First-principles data

formula & symmetry & method & E$_{f}$ [eV/atom] \\
\hline
vacancy-ordered double perovskite Cs$_{2}$SnBr$_{6}$ & - & LDA & -1.61 \\
ScZr2Co & Pnma & MACE-MPA-0 (machine-learned potential) & -0.20 \\
Y4SiSe3 & I4/mmm & PBEsol & -1.68 \\
SrInN & P4/nmm & PET-MAD-S 1.6 (machine-learned potential) & -0.64 \\